Simulation summary

At the rMS-RPBEl level, Ca$_2$IrRhN$_2$ (space group Pmmm) shows a D(E) averaged from about 0.2 eV below to about 0.2 eV above E$_F$ of 0.381 states/eV per atom.
At the PBEsol level, Nb3W4Mo (space group P4/mmm) shows a cell volume per atom of 16.2 A^3/atom.
According to LDA, Bi2OS2 (space group Cmc21) has a cell volume per atom of 21.1 A^3/atom.
According to optB88-vdW, Pb2MgSSe2 (space group Imm2) (-0.75% uniaxial strain along [100]) has a computed smallest valence-to-conduction band gap at the same k-point of 1.282 eV.
According to MS-B86bl, Al$_4$As$_3$Sb (space group R3m) has an electron effective mass of 0.33 m0.
At the LDA level, MgCdHgSe$_3$ (space group P$\bar{4}$m2) shows a computed smallest valence-to-conduction band gap at the same k-point of 0.430 eV.
According to PET-OMat-S (machine-learned potential), CaCuMnGe$_2$ (space group I$\bar{4}$m2) has an enthalpy of formation of -0.36 eV per atom.
According to MACE-MPA-0 (machine-learned potential), RbKAuAs (space group P2$_1$/m) has a Voigt–Reuss–Hill shear modulus of 7.10 GPa, a polycrystalline Young's modulus (Hill) of 18.90 GPa, an isotropic Poisson ratio (VRH) of 0.331, a v$_L$ (polycrystal) of 2.352 km/s, a polycrystalline transverse sound velocity of 1.181 km/s and a Debye temperature from elastic constants of 123.8 K.
According to rVV10, VMoS4 (space group Amm2) (on the lattice of WMoS4) (remark: without LO-TO splitting) has a top zone-centre optical mode of 400 cm-1.
According to PBEsol, WAl (space group I41/amd) has an enthalpy of formation of -0.03 eV per atom.
At the r2SCAN+D3(BJ) level, BeS (space group R-3m) shows a cell volume per atom of 15.5 A^3/atom.
At the r2SCAN+D3(BJ) level, YGeTe3 (space group P-31m) (remark: without LO-TO splitting) shows a top zone-centre optical mode of 293 cm-1.
At the BEEF-vdW level, MoNb$_2$N$_3$ (space group Cm) shows a cell volume per atom of 10.7 A^3/atom.
According to r2SCAN, PtSi4C4Sn (space group P3m1) has a cell volume per atom of 12.7 A^3/atom.
According to HSEsol, ScZr$_2$AgCu$_2$Al$_3$ (space group Amm2) has a cell volume per atom of 17.0 A^3/atom.
At the HSE06 level, AuCuSc$_2$O$_4$ (space group P$\bar{6}$m2) (at p = 4 GPa) (remark: without LO-TO splitting) shows a top zone-centre optical mode of 753 cm-1.
At the TM level, Ga$_5$PAs$_4$ (space group I$\bar{4}$m2) ((001) plane strained biaxially by -1.6%) (remark: doubtful: the cell may not be fully relaxed) shows a strain energy E$_s$ of 2.492 meV/atom and a half-trace of the in-plane stress tensor (compression negative) of -2.092 GPa.
At the TASK level, RbMgAgTe$_2$ (space group I$\bar{4}$m2) shows an electron effective mass of 0.26 m0.
At the PBEsol level, NbSbP₂O₁₀ (space group P4mm) (biaxially strained by -1.6% in the (001) plane) shows a cell volume per atom of 11.4 A^3/atom.
According to PBEsol+U, YNiO3 (space group R-3c) (on the lattice of LaNiO3) has a net magnetic moment μ of 0.20 μB per atom.
At the r2SCAN level, KCaBr$_3$ (space group Cmcm) ((001) plane strained biaxially by -0.75%) shows a cell volume per atom of 32.0 A^3/atom.
At the PET-OMat-S (machine-learned potential) level, CuS (space group P6$_3$mc) (+2.4% biaxial (0001) strain at constant perpendicular cell length) shows a strain energy E$_s$ of 11.04 meV/atom and a half-trace of the in-plane stress tensor (compression negative) of 3.957 GPa.
According to r2SCAN, LaW$_2$Si$_2$C (space group P4/mmm) has an e-ph resistivity at room temperature (I ∥ ab) of 34.84 μΩ·cm, a 300 K lattice-scattering resistivity along c of 46.63 μΩ·cm, a λ$_e$-ph of 0.536 and a 300 K electron mean free path of 4.603 nm.
According to PET-MAD-S 1.6 (machine-learned potential), FrRb$_2$Ag$_3$Bi$_2$ (space group R$\bar{3}$m) has an elastic constant C$_{44}$ of 12.47 GPa, an isotropic Poisson ratio (VRH) of 0.275, a v$_L$ (polycrystal) of 2.151 km/s, a polycrystalline transverse sound velocity of 1.198 km/s and a Debye temperature from elastic constants of 119.1 K.